First-principles data

1. Ag1 As2 In3 S2 (P-4m2), Se_As, 1/8 substitution: DFT-HSE06 calculated widest gap near the Fermi level 0.453 eV, calculated gap between filled and empty levels 0.000 eV
2. BaSrGa2Al2 (P4mm): DFT-HSE06 density of states within about 0.4 eV of the Fermi level 0.228 states/eV per atom
3. Al2 Ba1 S4(100) (I422), film thickness 3.8 Å: DFT-HSE06 calculated smallest direct gap 3.964 eV [experimental value: bulk Al2 Ba1 S4 (cubic, Pa-3): band gap 4.1 eV]
4. Al4 Se2 Si1 Sn1 (I-4): DFT-HSE06 density 3.421 g/cm³, mean distance to the nearest neighbour 2.484 Å, lattice constant a 5.827 Å, lattice constant c 11.80 Å, mean distance from Si to its 4 nearest neighbours 2.433 Å, mean distance from Sn to its 4 nearest neighbours 2.597 Å
5. Al4 Ge2 La1 Ni1(10-10) (R-3m), film thickness 5.9 Å: DFT (LDA) (remark: doubtful: it includes the strain energy of another functional's geometry) surface energy 1.54 J/m²
6. orthorhombic CuGeO3 (Pmma), Bi substituting for Ge, 12.5% Bi: rVV10 (remark: not the ground state) calculated gap between filled and empty levels 0.000 eV
7. Se4 Sn1 Zn2 (I-42m), In_Sn, 1/5 substitution: DFT-r2SCAN substitution energy 0.31 eV
8. Mn5 Nb6 Ru1 (Immm), Va_Nb (q = 0) (next to 6 Mn, 6 Nb and 2 Ru), 24-atom host supercell: DFT-r2SCAN mean outward shift of the defect site's first shell of neighbours -0.005 Å, largest shift of a host atom 0.132 Å
9. Hf1 N2 Y1 (R-3m): SevenNet-0 (machine-learned potential) volume 13.0 Å³ per atom
10. Pb4S3Se (P2/m), neutral S vacancy (site 1 of 3), 32-atom cell, from the pure elements: DFT-HSE06 (remark: doubtful: it includes the strain energy of another functional's geometry) formation energy 2.15 eV
11. Fe6 Si1 (R-3m): DFT-r2SCAN density of states within about 0.4 eV of the Fermi level 0.581 states/eV per atom, spin polarisation near the Fermi level -35.99 %, largest spin moment on one atom 2.702 μB
12. Cr1 K1 Na2 O4(100) (I-42m), film thickness 5.7 Å: HISS (remark: doubtful: it includes the strain energy of another functional's geometry) surface energy 0.42 J/m²
13. CaNiCN (P4/nmm), (100) surface, 8.6 Å film: DFT-PBEsol density of states within about 0.2 eV of the Fermi level 0.448 states/eV per atom
14. Ca1 O8 P2 Sr2 (R-3m): DFT-HSE06 calculated widest gap near the Fermi level 7.423 eV, calculated gap between filled and empty levels 7.423 eV
15. Ca5 Sb1 Sn2 (Fmmm): DFT-r2SCAN density of states within about 0.4 eV of the Fermi level 0.286 states/eV per atom
16. Sb2 Zn3(100) (P-1), film thickness 4.2 Å: DFT-r2SCAN calculated smallest direct gap 1.376 eV